Q: What does r²SCAN give for Ni₂BC (space group C2/m) (2 + 2 superlattice)?
A: The calculated density is 7.186 g/cm3, the mean nearest-neighbour distance is 1.770 angstrom, the a is 7.180 angstrom, the lattice constant b is 3.224 angstrom, the c-axis length is 5.616 angstrom and the conventional unit-cell parameter β is 94.54 deg.

Q: What does GGA-PBEsol give for Co₂Mn (space group Fmmm)?
A: The calculated density is 8.939 g/cm3, the mean nearest-neighbour distance is 2.399 angstrom, the a is 2.717 angstrom, the lattice constant b is 3.975 angstrom, the c-axis length is 11.89 angstrom and the mean Co–neighbor distance (8 nearest neighbors) is 2.406 angstrom.